DFT results

Within r2SCAN+rVV10, the reaction GeH2(g) → GeH2* (addition to dangling bonds; the Ge atom bridges the two sites) at the two atoms of one dimer (bare Ge and bare Ge) on otherwise H-saturated Ge(001)(2×1) (2.56 nm² supercell) is found to have a length of the new Ge-Ge bond in the product (shorter of two) of 2.43 Å and a length of the new Ge-Ge bond in the product (longer of two) of 2.43 Å.